{"formula": "HP-Bi₂O₃", "xc": "r²SCAN", "heat of formation [eV per atom]": -1.25, "expt.": "Bi2O3 (P21/c): formation enthalpy -573.9 kJ/mol"}
{"formula": "Co₂SnF₆", "sg": "C2/c, no. 15", "xc": "r2SCAN+U+rVV10", "heat of formation [eV per atom]": -2.35}
{"formula": "Hf₃BC₂", "sg": "Cmcm, no. 63", "xc": "r²SCAN", "heat of formation [eV per atom]": -0.99}
{"formula": "Co₃Se₄", "sg": "P-31m, no. 162", "xc": "r²SCAN", "heat of formation [eV per atom]": -0.30, "expt.": "Co0.75Se (alloy, γ): formation enthalpy -71.4 kJ/mol (873 K result recalculated to 298 K with estimated heat capacity, isopiestic vapour pressure)"}
{"formula": "Ag₃GaI₄", "sg": "P1, no. 1", "xc": "r2SCAN+rVV10", "heat of formation [eV per atom]": -0.32}
{"formula": "Ta₄Mn₅CoAl₂", "sg": "P-4m2, no. 115", "xc": "r²SCAN", "heat of formation [eV per atom]": -0.19}
{"formula": "Ca₂Mg₃CdNiS₇", "sg": "R-3m, no. 166", "xc": "r²SCAN", "heat of formation [eV per atom]": -1.53}
{"formula": "ZnNiFeScO₅", "sg": "P3m1, no. 156", "xc": "r2SCAN+U", "heat of formation [eV per atom]": -2.14}